We ran r²SCAN on YScPd14 (P4/mmm) and found that its resistivity times mean free path along worst axis is 16.2 ×10⁻¹⁶ Ω m².

When Ca3Ag3Zn2 (Cmcm) is calculated with r²SCAN, the mean Bader charge (Ca) is 1.37 e, the mean Bader charge (Ag) is -1.10 e and the mean Bader charge (Zn) is -0.41 e.